Cd₂CrO₄ (I4/mmm)
functional: PET-OMat-S (machine-learned potential)
volume: 12.1 Å³ per atom

ordered Sn₀.₅Si₀.₅Se₂ (F4̄3m)
functional: revPBE
volume: 68.9 Å³ per atom

SrLaVO4 (Aem2)
functional: PBE+U
volume: 14.1 Å³ per atom

Hg5Se2Te3 (R3m), +1% biaxial strain in the (001) plane
functional: DFT-PBE
volume: 34.8 Å³ per atom

EuNi₂Cu₃Cd (Pnma)
functional: PBE+U
volume: 15.9 Å³ per atom

CuSnO₂ (P4mm)
functional: DFT (LDA)
volume: 14.6 Å³ per atom

KBiHf2O6 (Fm-3m)
functional: r2SCAN+SOC
volume: 13.9 Å³ per atom

Ga4N3Sb (P3m1), at 2 GPa
functional: DFT-r2SCAN
volume: 15.0 Å³ per atom

Si₂GeO₆ (C2)
functional: rigid-ion Morse (force field)
volume: 13.7 Å³ per atom

In₂AlAs₃ (I4̄m2), -1% uniaxial deformation along [110]
functional: DFT-PBEsol
volume: 26.2 Å³ per atom

CoNiSi₄ (C2/m), -2.4% uniaxial deformation along [100]
functional: PET-OMat-S (machine-learned potential)
volume: 12.8 Å³ per atom

PbHfO₂S (P4/mmm), at 9 gigapascals
functional: DFT-PBEsol
volume: 16.0 Å³ per atom